Computed values

Calculations on Ta₂Nb₃Ti₃C₆ (Pm, #6) with GGA-PBEsol yield an average DOS within approximately ±0.4 eV of the Fermi level of 0.413 states/eV per atom and a mixing energy relative to Ti₃TaC₃ and Nb₃TaC₃ in the Cmcm structure of -13.95 meV atom⁻¹. Calculations on Ti4CP2N (P-3m1) with DFT-LDA yield an average DOS within approximately ±0.4 eV of the Fermi level of 0.449 states/eV per atom. With GGA-PBEsol, we obtain for a neutral vacant tungsten site in Pt₃W (Pmmn, #59) (supercell size: 32 atoms) an average DOS within approximately ±0.4 eV of the Fermi level of 0.674 states/eV per atom. With HSE, we obtain for a neutral tungsten antisite on the molybdenum site (site 1 of 4) in ordered W₀.₃₇₅Mo₀.₆₂₅ (P4mm, #99) (supercell size: 32 atoms) an average DOS within approximately ±0.4 eV of the Fermi level of 0.404 states/eV per atom. Calculations on neutral interstitial hafnium in PdHf₆As₂ (P31m, #157) (supercell size: 27 atoms) with HSE yield an average DOS within approximately ±0.4 eV of the Fermi level of 0.501 states/eV per atom. Calculations on La16Sb4Se11S (Fmm2) with HSE yield an average DOS within approximately ±0.4 eV of the Fermi level of 0.461 states/eV per atom. Calculations on a vanadium dopant on a hafnium site (site 5 of 5) in ordered HfSe₁.₄Te₀.₆ (P3m1, #156) (sublattice concentration 1/15) with BEEF-vdW yield an average DOS within approximately ±0.4 eV of the Fermi level of 0.248 states/eV per atom, a spin polarisation in the vicinity of the Fermi level of 25.22 %, a total spin magnetic moment of the cell of 1.577 μB and a maximum spin magnetic moment on a single atom of 1.741 μB. With DFT-LDA, we obtain for ordered Si₂.₅Ge₀.₅C₂ (Imm2, #44) an average DOS within approximately ±0.4 eV of the Fermi level of 0.096 states/eV per atom and a mixing energy relative to Ge₃C₂ and Si₃C₂ in the Imm2 structure of -75.60 meV atom⁻¹. With WC, we obtain for a neutral vacant zirconium site in Zr₂Be₁₇ (R3̄m, #166) (supercell size: 38 atoms) an average DOS within approximately ±0.4 eV of the Fermi level of 0.184 states/eV per atom. With r2SCAN+SOC, we obtain for a neutral magnesium antisite on the aluminum site (site 2 of 4) in Al₈LaMg₃ (P3, #143) (supercell size: 36 atoms) an average DOS within approximately ±0.4 eV of the Fermi level of 0.405 states/eV per atom. Calculations on ScZrAl (I4mm) with r²SCAN yield an average DOS within approximately ±0.4 eV of the Fermi level of 0.765 states/eV per atom. Calculations on a neutral niobium antisite on the vanadium site in VNb₃Ta₄ (P4/mmm, #123) (supercell size: 32 atoms) with r²SCAN yield an average DOS within approximately ±0.4 eV of the Fermi level of 1.357 states/eV per atom.